Calculated properties

compound & symmetry & theory & remark & result \\
\hline
Mn$_{2}$Ni$_{4}$Zn$_{2}$C & I4/mmm, No. 139 & r2SCAN & - & stiffness coefficient c$_{11}$ 272 GPa; stiffness coefficient c$_{12}$ 83.9 GPa; stiffness coefficient c$_{13}$ 129 GPa; stiffness coefficient c$_{33}$ 256 GPa; stiffness coefficient c$_{44}$ 93.8 GPa; stiffness coefficient c$_{66}$ 92.6 GPa \\
Ag$_{5}$Al$_{4}$ & P$\bar{1}$, No. 2 & r2SCAN & metallic, and in good metals electrons carry most of the heat & K/G 2.36; longitudinal sound velocity v$_{L}$ 4.78 km/s; shear wave velocity 2.49 km/s; Debye sound velocity v$_{D}$ 2.79 km/s; θ$_{D}$ 326 K; κ$_{ph}$,min 0.84 W/(m·K) \\
Pr$_{2}$InGe$_{2}$ & P4/mbm, No. 127 & r2SCAN & - & plasma frequency 3.37 eV; root-mean-square Fermi velocity 5.17 ×10⁵ m/s; resistivity–mean free path product (ρλ) 23.1 ×10⁻¹⁶ Ω m²; lowest plasma frequency ω$_{p}$ 2.92 eV; ω$_{p}$,max 4.13 eV; electrical resistivity times electron mean free path (ρ·λ) for transport along the best axis 15.2 ×10⁻¹⁶ Ω m² \\
ScZrCuGa & F$\bar{4}$3m, No. 216 & r2SCAN & - & saturation magnetisation μ_0M_s 0.16 T; P(E$_{F}$) -37 % \\
ordered Mg$_{7}$Ga$_{0.5}$Al$_{0.5}$ & P$\bar{6}$m2, No. 187 & r2SCAN & - & ρλ figure of merit along the worst transport axis 13.9 ×10⁻¹⁶ Ω m² \\
Y$_{5}$RuGe$_{2}$ & Pnma, No. 62 & r2SCAN & - & yttrium 4d density of states at the Fermi energy per eV per yttrium atom 0.63; ruthenium 4d density of states at the Fermi energy per eV per ruthenium atom 0.20; germanium 4s density of states at the Fermi energy per eV per germanium atom 0.011; germanium 4p density of states at the Fermi energy per eV per germanium atom 0.16 \\
Zn12InAl6 & R-3m & r2SCAN & - & ⟨V$_{Bader}$⟩(Zn) 18.2 Å^3; ⟨V$_{Bader}$⟩(In) 24.2 Å^3; ⟨V$_{Bader}$⟩(Al) 13.4 Å^3 \\
ScMg$_{4}$Zn$_{5}$ & P4/mmm, No. 123 & r2SCAN & metallic, and in good metals electrons carry most of the heat & K/G 2.02; longitudinal sound velocity v$_{L}$ 4.79 km/s; shear wave velocity 2.62 km/s; Debye sound velocity v$_{D}$ 2.92 km/s; θ$_{D}$ 334 K; κ$_{ph}$,min 0.83 W/(m·K) \\